Calculations on the gas-phase dissociative ionization e⁻ + SiCl3(dmp) → SiCl3 + dmp⁺ (rearranged) + 2 e⁻ (dmp: 3-dimethylaminopropyl) with B2GP-PLYP-D3(BJ)//ωB97X-D3(BJ) (remark: not checked against measurements) yield a thermochemical threshold at 0 K of 8.82 eV.

Calculations on a Zn atom (bonded to 5 O; 2.86 Å from the defect) at interstitial H (charge +1; as a hydroxyl; nearest metals Ga at 2.4 Å, Ga at 2.6 Å, Zn at 2.6 Å, Zn at 2.9 Å and Ga at 3.0 Å) in amorphous InGaZnO4 of low density (5.53 g/cm³) with LAK on r2SCAN geometries (remark: such values missed their lab check; a learned potential made the glass) yield a C_Q(⁶⁷Zn) of -10.6 MHz.

With r2SCAN, we obtain for wurtzite AlN with Be on 2.08% of the cation sites and O on 2.08% of the anion sites (stress-free, one quasi-random Al47BeN47O cell) a basal-plane static dielectric constant at fixed strain of 7.78 and a static dielectric constant along c at fixed strain of 9.14.

With harmonic transition-state theory on RPBE//rev-vdW-DF2, we obtain for the reaction iPr-dad* → CH3CH(CH3)NCHCHNC(CH3)CH3* + H* on Al/Ni-terminated NiAl(110) (iPr-dad: 1,4-diisopropyl-1,4-diazabutadiene) a base-10 logarithm of the forward reaction rate constant in s⁻¹ at 200 °C of 4.4, a base-10 logarithm of the forward reaction rate constant in s⁻¹ at 300 °C of 5.9, a base-10 logarithm of the forward reaction rate constant in s⁻¹ at 400 °C of 6.9, a log10(k_rev/s⁻¹) at 300 °C, per site at unit coverages of 6.6 and a log10 of the reaction probability per gas-surface collision at 300 °C of -14.2.

Calculations on a 6-atom Rh cluster on α-cristobalite SiO2(101) with 4.9 single silanols per nm² (lowest heaped or upright form) with r2SCAN+rVV10 (remark: may include a change of the surface itself) yield a shortest Rh-Rh bond length in the cluster of 2.49 Å, a shortest interatomic distance to O in the surface of 2.30 Å, a net Bader charge of the cluster of 0.16 e, a Hirshfeld-partitioned net spin moment on the supported cluster of 9.7 Bohr magnetons and a cluster–substrate binding energy excluding the relaxation of the detached cluster (positive = bound) of 2.01 eV.

Calculations on Rh2Si(100) surface (space group Pnma) (outer planes as cut: Rh/Rh/Si/Si at depths of 0.0/0.7/1.1/1.4 Å, axes: 5.5 × 3.9 × 7.4 Å) with r2SCAN+rVV10//rev-vdW-DF2 (remark: not checked against measurements) yield a surface energy per unit area of 2.72 J m⁻².

Calculations on the reaction Si-H* + Ru(C6H6)(chd) → Si-Ru(C6H6)(chd·H)* (Ru(C6H6)(chd) = (benzene)(1,3-cyclohexadiene)ruthenium) on Si(100)-(2×1):H with one H per dimer atom (supercell area of 1.18 nm²) with optB88-vdW//r2SCAN+rVV10 (remark: r2SCAN+rVV10 missed its lab check on barriers; a lower path may exist) yield an E_a from the adsorbed state of 1.45 eV and an E_TS relative to the separated reactants of 0.71 eV.

Calculations on an O atom (bonded to 1 In and 3 Zn; 3.54 Å from the defect) at interstitial H (charge +1; as a hydroxyl; nearest metals Zn at 2.3 Å, In at 2.6 Å, In at 2.7 Å, In at 2.9 Å and In at 2.9 Å) in a-InGaZnO (In:Ga:Zn = 2:1:1) with HSE06 on r2SCAN geometries (remark: such values missed their lab check; a learned potential made the glass) yield a ¹⁷O QCC (C_Q) of 3.93 MHz.

Calculations on Ru migration by the interstitial mechanism in Mo2N (space group I41/amd) with r2SCAN yield a Bader charge on Ru in the most stable configuration of -0.62 e, a local magnetic moment on Ru in the most stable configuration of 0.0 Bohr magnetons, a ΔV_rel (ground state) of 19.3 Å3, a closest Ru-Mo contact in the lowest-energy structure of 2.32 Å and a closest Ru-N contact in the lowest-energy structure of 2.43 Å.

With ωB97M-V/C-PCM//B3LYP-D4, we obtain for the reaction GeF3-GeH3 + OH⁻ (Ge-Ge cleavage, aqueous, Ge cluster model) (3 added explicit waters, c(etchant) = 1 mol/L, along the associative path) (remark: this method missed its lab check; no saddle was found, so a constrained structure stands in for it) a Gibbs free energy difference ΔG at 25 °C of transition state 1 (Ge-O formation accompanied by H transfer) with respect to the sum of the isolated reactants of 39.3 kJ/mol.

Calculations on the etch step (*Si)2(*SiCl)GeCl + HCl(g) → (*Si)2GeCl2 + *SiHCl (HCl breaking the Ge-Si dimer bond) on 2×1-reconstructed Si0.5Ge0.5(100) surface, one Cl per dimer atom (1.22 nm² cell, Ge site starting with one 2.16 Å bond to Cl and 2.40, 2.41 and 2.46 Å bonds to Si) with ωB97M-V//r2SCAN+rVV10 (remark: r2SCAN+rVV10 missed its lab check on barriers; one random arrangement of the alloy) yield an intrinsic activation energy (relative to the adsorbed reactant) of 1.94 eV, a transition state energy with respect to the separated reactants of 1.78 eV, a transition-state energy relative to the final state, E_TS − E_FS of 1.69 eV and an overall activation energy, taken as the largest climb from any state to a later one of 1.94 eV.

Calculations on the reaction NH3* → NH2* + H* on Mo(110) precovered with 7.1 F per nm² (1.12 nm² cell) with harmonic transition-state theory on r2SCAN+rVV10//rev-vdW-DF2 (remark: the same calculation in rev-vdW-DF2 missed its lab check on clean surfaces' barriers; the barrier may be too high, as the path starts above the reactants' lowest state; the layer rearranges into a higher form than its reference, and a lower one may exist) yield a base-10 logarithm of the forward reaction rate constant in s⁻¹ at 200 °C of 4.7, a base-10 logarithm of the forward reaction rate constant in s⁻¹ at 300 °C of 6.1, a base-10 logarithm of the forward reaction rate constant in s⁻¹ at 400 °C of 7.1 and a log10(k_rev/s⁻¹) at 300 °C, per site at unit coverages of 1.2.

With PBEsol, we obtain for silicon-doped Hf0.5Zr0.5O2, antipolar orthorhombic phase (Pbca), dopant concentration 6.25% of cation sites (-3% biaxial strain relative to the polar phase's (111) plane, lowest-energy orientation for this phase, one Hf15Zr15Si2O64 SQS cell) (remark: not checked against measurements) a shortest axis of the pseudocubic unit cell of 4.949 Å, a middle pseudocubic lattice parameter of 5.003 Å and a length of the longest pseudocubic cell edge of 5.157 Å.

With r2SCAN+rVV10, we obtain for ClF3 on the clean rutile SnO2(110) surface (adsorbed as the whole molecule, 0.78 per square nanometre) (remark: not checked against measurements; depends on the slab's thickness; at best metastable, as a reacted form is lower in r2SCAN+rVV10) an E_ad (negative values indicate attraction to the surface) of -1.13 eV.

With HSE06 on r2SCAN geometries, we obtain for an O atom (neighbours Ga at 1.86 Å (which has 5 O), Zn at 1.96 Å (4 O), In at 2.02 Å (5 O); 2.5 Å from the defect) at interstitial H (charge -1; as H on metal; nearest metals Zn at 1.7 Å, Zn at 1.7 Å, In at 2.7 Å, In at 3.2 Å and Zn at 3.4 Å) in a-InGaZnO (In:Ga:Zn = 2:1:2) (remark: such values missed their lab check; a learned potential made the glass; usually not the lowest form at this charge) a ¹⁷O QCC (C_Q) of 3.74 MHz and an electric field gradient asymmetry parameter of 0.20.

Calculations on P occupying an interfacial Si site in the coherent C54 TiSi2(001)/O-terminated α-quartz SiO2(0001) heterostructure (interfacial area of 0.59 nm² per solute, 1:1 surface-cell matching, rotated 0.1°, strains of -2.9% and -3.4% applied to SiO2, a the shortest and c the longest lattice axis) with RPBE (remark: not checked against measurements; an idealized interface, with no sites tried inside the SiO2) yield a min E_seg vs. substitutional solute in bulk TiSi2 (E_seg < 0: segregation favored) of -0.34 eV.